First-principles data

AgSbS (Pnma), (100) surface, 12.3 Å film; HSE06 hybrid DFT; γ$_{surf}$: 0.20 J/m^2
(0001)-oriented Pd$_3$In surface (P6$_3$/mmc, hexagonal), 20.4 Å film; GGA-PBEsol; γ$_{surf}$: 1.43 J/m^2
(001)-oriented HfNi$_2$Te$_3$ surface (C2/m, monoclinic), 7.1 Å film; r2SCAN+rVV10; γ$_{surf}$: 0.58 J/m^2
(11$\bar{2}$0)-oriented InAlSbAs surface (P3m1, trigonal), 4.3 Å film; HISS (remark: doubtful: it includes the strain energy of another functional's geometry); γ$_{surf}$: 0.49 J/m^2
(100)-oriented CaTiF$_6$ surface (C2/m, monoclinic), 8.2 Å film; HSE06 hybrid DFT; γ$_{surf}$: 0.26 J/m^2
(100)-oriented CoIn$_2$ surface (Fddd, orthorhombic), 7.7 Å film; HSE06 hybrid DFT (remark: doubtful: it includes the strain energy of another functional's geometry); γ$_{surf}$: -0.09 J/m^2
CdTe (Pnma), (001) surface, 7.7 Å film; Stillinger-Weber (force field) (remark: doubtful: the cells may differ in a second way, such as a distortion that only some of them made, so their differences needn't come from the stated change); γ$_{surf}$: 0.18 J/m^2
(110)-oriented Fe$_3$Pt$_2$Ni$_5$ surface (P4/mmm, tetragonal), 3.7 Å film; SevenNet-0 (machine-learned potential); γ$_{surf}$: 1.86 J/m^2
Pd8Zn2As (Immm), (001) surface, 6.6 Å film; r2SCAN meta-GGA; γ$_{surf}$: 1.43 J/m^2
(010)-oriented CaBi$_2$O$_4$ surface (Fdd2, orthorhombic), 14.9 Å film; SOGGA (remark: doubtful: it includes the strain energy of another functional's geometry); γ$_{surf}$: 0.53 J/m^2
(100)-oriented Y$_2$Al$_3$Si$_2$ surface (C2/m, monoclinic), 9.9 Å film; PET-MAD-S 1.6 (machine-learned potential); γ$_{surf}$: 1.21 J/m^2
(010)-oriented TaVWSi$_6$ surface (Fmm2, orthorhombic), 7.9 Å film; GGA-PBEsol; γ$_{surf}$: 2.37 J/m^2